Computed values

| formula | symmetry | case | method | remark | result |
|---|---|---|---|---|---|
| gas-phase formation of SiClF3 and HF from SiF4 and HCl by protonolysis | - | - | transition-state theory with Eckart tunneling on CCSD(T)//ωB97X-D3(BJ) | the same calculation in ωB97M-V missed its lab check on rates | log10(k∞/cm³ molecule⁻¹ s⁻¹) at 100 °C -37.0; log10(k∞/cm³ molecule⁻¹ s⁻¹) at 200 °C -31.9; log10(k∞/cm³ molecule⁻¹ s⁻¹) at 300 °C -28.4; log10(k∞/cm³ molecule⁻¹ s⁻¹) at 400 °C -26.0 |
| the gas-phase dissociative ionization e⁻ + ReF5 → ReF4⁺ + F + 2 e⁻ | - | - | r2SCAN-D4//ωB97X-D3(BJ) | not checked against measurements | thermochemical threshold at 0 K 13.81 eV |
| gas-phase reaction La(nacnac)3 → La(nacnac)2 + nacnac | - | nacnac: N,N'-dimethyl-2,4-pentanediiminato | r2SCAN-D4//PBE0-D3(BJ) | not checked against measurements; the functionals disagree widely | bond dissociation energy at 298 K (as an enthalpy) 401.0 kJ mol⁻¹ |
| aqueous cleavage of the Si-Cl bond of Si(OSiH3)2(OH)-Cl (a cluster model of SiO2 with leftover Cl) by water (helped by HF) | - | 3 extra explicit H2O, [etchant] = 1 M, associative pathway | r2SCAN-D4/SMD//B3LYP-D4 | this method missed its lab check | Gibbs free energy of the reactant complex relative to the separated reactants at 25 °C 21.1 kJ mol⁻¹; ΔG at 25 °C from the separated reactants to the first transition state (Si–O bond formation with hydrogen transfer) 43.4 kJ mol⁻¹; free energy of the adduct intermediate relative to the isolated reactants at 25 °C 32.7 kJ mol⁻¹; relative Gibbs energy of TS2 (Si-Cl cleavage and H transfer, 25 °C, separated reactants = 0) 37.9 kJ mol⁻¹; free energy of the product complex with respect to the isolated reactants at 25 °C -26.8 kJ mol⁻¹ |
| the reaction CH3* → CH2* + H* on Si-terminated tetragonal MoSi2(112) | - | - | r2SCAN+rVV10//rev-vdW-DF2 | the same calculation in rev-vdW-DF2 missed its lab check; the surface itself rearranges | intrinsic activation energy of the surface step, from the adsorbed reactant 1.53 eV |
| gaseous ZnH(OiPr)⁺ | - | doublet, cation of: hydrido(isopropoxo)zinc | ωB97X-D3(BJ) | - | zinc–hydrogen distance (centre to ligand) 1.505 angstrom; r(Zn-O) 1.916 angstrom; angle H-Zn-O 179 ° |
| clean Cu(111) | - | ordered monolayer of the amine C4H11N (R-NH2 → RNH2*, R = butyl), packing density 4.55 molecules/nm², 1 per supercell | rev-vdW-DF2 | this kind of calculation missed its lab check; such tilts were far too large | angle between the chain axis and the surface normal 26 ° |
| electron-impact production of Br⁺ from gaseous AsBr with neutral As and 2 free electrons in the final state | - | - | PBE0-D3(BJ)//ωB97X-D3(BJ) | not checked against measurements | thermochemical threshold at 0 K 14.49 eV |
| gas-phase dissociative ionization e⁻ + SnCl2(NMe2) → SnCl2⁺ + NMe2 + 2 e⁻ | - | - | ωB97M-V//ωB97X-D3(BJ) | not checked against measurements | thermochemical threshold at 0 K 10.97 eV |
| Fe(SO3)(H2O)5⁺ (aq) | - | octahedral, sextet, ligand bound by 1 O; ligand, in any protonation state: sulfite | B3LYP-D4/C-PCM with no outer waters | - | oxygen–hydrogen bond length for the most positive hydrogen 0.973 angstrom; zero-point energy 355.9 kJ mol⁻¹; number of atoms directly bonded to the iron atom 6 |
| gas-phase dissociative ionization e⁻ + Si(OMe)(OEt) → Si(OMe) + OEt⁺ (rearranged) + 2 e⁻ | - | - | r2SCAN-D4//ωB97X-D3(BJ) | not checked against measurements | thermochemical threshold at 0 K 10.93 eV |
| amorphous multicomponent oxide with In, Ga and Zn cations in a mole ratio of 1:1:2 | - | O atom (bonded to 1 Ga and 2 Zn; 1.91 Å from the defect) at interstitial H (charge -1; as a hydroxyl; nearest metals Ga at 2.5 Å, In at 2.7 Å, Ga at 2.8 Å, In at 3.0 Å and Zn at 3.1 Å) | r2SCAN | such values missed their lab check; a learned potential made the glass; the structure isn't a minimum in HSE06; metals trap two of the electrons, and in HSE06 such forms are almost never as stable as charge +1; includes a lasting rearrangement of the glass | ¹⁷O quadrupolar coupling constant C_Q 2.91 MHz; electric-field-gradient (EFG) asymmetry η 0.59 |
| amorphous multicomponent oxide with In, Ga and Zn cations in a mole ratio of 2:3:1 | - | O atom (bonded to 2 In and 2 Zn; 3.19 Å from the defect) at an O vacancy holding two H (charge 0; as two H on metals; the missing O was bonded to 2 In, 1 Ga and 1 Zn; nearest metals In at 1.8 Å, Ga at 2.1 Å, Zn at 2.4 Å, In at 2.4 Å and In at 3.4 Å) | HSE06 on r2SCAN geometries | such values missed their lab check; a learned potential made the glass | ¹⁷O quadrupolar coupling constant C_Q 1.66 MHz |
| 2H-WS2 (P63/mmc) with 6.25% of the S atoms replaced by P (2.3×10²¹ cm⁻³) | - | bulk layered structure, periodically repeated neutral impurities, r2SCAN+rVV10 lattice of the pure host, spin-orbit coupling not included | TASK on r2SCAN+rVV10 geometries | not checked against measurements | shift caused by doping in the lowest of the levels split from the top of the valence band -0.845 eV; spectral weight of the lowest VBM-derived level 12 %; energy shift upon doping of the second-lowest component of the split valence band maximum 0.307 eV; spectral weight carried by the second-lowest component of the split valence band maximum 87 % |
| AlCl3 on β-Si3N4(0001) (6.0 F/nm², 6.0 NH/nm²) | - | not dissociated, surface concentration 0.67E14 cm-2 | HSE06-D3//r2SCAN+rVV10 | not checked against measurements; counts from the monomer, though the vapour can be largely dimers | energy of adsorption, negative when adsorption is favorable -1.14 eV |
| monoclinic ZrO2 | - | Pb_Zr | r2SCAN | - | nearest-neighbor Pb-O distance (charge state 0) 2.11 angstrom; distance of the Pb atom from the lattice site, charge 0 0.04 angstrom |
| isolated neutral Si–Mo diatomic system | - | ΔE = E_pair − ΣE_atom, lowest electronic state identified | scalar-relativistic CCSD(T) | not checked against measurements | interaction energy at a separation of 0.25 Å 6587.0 eV; interaction energy at a separation of 0.3 Å 4302.6 eV; interaction energy at a separation of 0.35 Å 2976.5 eV; interaction energy at a separation of 0.4 Å 2146.5 eV; interaction energy at a separation of 0.45 Å 1553.2 eV; interaction energy at a separation of 0.5 Å 1129.0 eV |
| reaction H2* + F* → HF* + H* on Si-terminated C54-TiSi2(111) | - | - | r2SCAN+rVV10//rev-vdW-DF2 | the same calculation in rev-vdW-DF2 missed its lab check; DFT didn't follow the whole path | activation barrier from reactants adsorbed at infinite separation 1.16 eV |
| zinc-blende GaAs | F-43m | interstitial Ni | HSE06 | - | nearest-neighbor Ni-As distance (charge state +1) 2.36 angstrom |
| elementary step cyclo[C(CH2)CHCHCHCHCH]* → cyclo[C(CH)CHCHCHCHCH]* + H* on the Mo(110) surface | - | - | r2SCAN+rVV10//rev-vdW-DF2 | the same calculation in rev-vdW-DF2 missed its lab check | intrinsic activation energy of the surface step, from the adsorbed reactant 0.87 eV |
| Si2Cl6 on an initially clean (100) surface of TiN | - | not dissociated, surface concentration 0.86E14 cm-2 | r2SCAN+rVV10 | this method missed its lab check; partly dissociated, with a bond stretched by over 18% | energy of adsorption, negative when adsorption is favorable -3.06 eV |
| wurtzite AlN | P63mc | O on N's site next to a vacancy of N, charge -2, atom: Al with 2 N at 2.09 to 2.11 Å, 3 Al at 2.53 to 2.54 Å and 1 O at 2.59 Å, 1.3 Å from the defect | r2SCAN | - | Al Bader charge q (ground state) 1.62 e; change in Al Bader charge relative to the perfect crystal -0.78 e |
| m-HfO2(-111)-supported Zn_2 cluster (bare support) | - | lowest-energy 3D or upright configuration | r2SCAN+rVV10 | - | closest Zn···Zn contact within the cluster 2.64 angstrom; nearest-neighbour distance to surface O 2.11 angstrom; overall charge state of the cluster from Bader charge analysis 0.14 e; sum of the Hirshfeld spin moments of the cluster atoms 0.0 μB; adhesion energy relative to the free cluster frozen in its supported geometry (positive = bound) 0.91 eV |
| silicon-doped Pca2_1 HfO2 (6.25% of cation sites) with the dopants filling neighbouring cation planes perpendicular to the polar c axis successively | - | σ = 0, Hf30Si2O64 simulation cell, monodomain, direction 1 = longest axis, direction 3 = +P defined from the fluorite structure | HSE06 | not checked against measurements | e33 -1.51 C m⁻²; e31 -2.64 C m⁻²; e32 -1.37 C m⁻²; e15 -0.46 C m⁻²; e24 0.40 C m⁻² |